Within DFT-PBEsol, the band of the Si-N stretch of NH2 bonded to Si (mixed with the motion of the slab's own bonds; one mode per cell) at the reacting site before the step N-H* + SiMe3Cl → N-SiMe2Cl* + CH4 on β-Si3N4(0001) with 6.0 NH2 and 6.0 NH per nm² (1.5 nm² cell) is found to have a mean length of the stretching bonds of 1.732 Å. Within rev-vdW-DF2, the band of the antisymmetric Si-H stretch of SiH2 bonded to two Si (one mode per cell) at the reacting site after the step SiH2(g) → SiH2* (at the two atoms of one dimer (bare Si and bare Si)) on clean, 2×1-reconstructed (001) face of silicon (in-plane cell area of 2.4 nm²) (remark: the product may have lower forms) is found to have a mean length of the stretching bonds of 1.495 Å. The band of the symmetric C-H stretch of CH3 bonded to N (3 modes per cell) at the reacting site before the step O-H* + O-Hf(NEtMe)3* → (O)2Hf(NEtMe)2* + HNEtMe (earlier: Hf(NEtMe)4 binds at O-H and loses NEtMe as HNEtMe) on amorphous SiO2 surface model (OH coverage = 4.1 nm⁻²) (in-plane cell area of 1.5 nm²) was studied in rev-vdW-DF2 (remark: one small patch, and a learned potential made the glass), where its mean length of the stretching bonds equals 1.109 Å. Within rev-vdW-DF2, the band of the Al-N stretch of NH2 bonded to Al (mixed with the motion of the slab's own bonds; one mode per cell) on saturated AlN(10-10) with one Al–NH2 bond per topmost Al and one N–H bond per topmost N (in-plane cell area of 0.9 nm²) is found to have a mean length of the stretching bonds of 1.844 Å. The band of the antisymmetric C-O stretch of O bonded to C and Hf (one mode per cell) at the reacting site after the step OH* + CF3COOH → O2CCF3* + H2O on hydroxylated (-111)-oriented monoclinic HfO2 surface with 2.3 × 10¹⁴ terminal and 2.3 × 10¹⁴ bridging OH per cm² (in-plane cell area of 1.3 nm²) was studied in rev-vdW-DF2 (remark: the product may have lower forms), where its mean length of the stretching bonds equals 1.257 Å. The band of the O-H stretch of hydrogen-bonded OH bonded to three Al (one mode per cell) on amorphous Al2O3 with 7.2 OH per nm² (1.1 nm² cell) was studied in rev-vdW-DF2 (remark: one small patch, and a learned potential made the glass), where its mean length of the stretching bonds equals 1.068 Å. Within r2SCAN+rVV10, the band of the Ge-H stretch of GeH bonded to three Ge (2 modes per cell) at the reacting site after the step AsH3(g) → AsH2* + H* (at two bonded surface atoms (bare Ge and bare Ge)) on Ge(110) with adsorbed H covering the rest of the surface (in-plane cell area of 1.4 nm²) (remark: the product may have lower forms) is found to have a mean length of the stretching bonds of 1.545 Å and a Cartesian force constant between the bond's two atoms (along the bond) of 14.7 eV/Å². Within DFT-PBEsol, the band of the Mo-Cl stretch of Cl bonded to Mo and Ru (one mode per cell) at the reacting site after the step MoOCl4 → MoOCl3* + Cl* on clean (0001) surface of ruthenium (in-plane cell area of 1.0 nm²) (remark: the product may have lower forms) is found to have a mean length of the stretching bonds of 2.344 Å.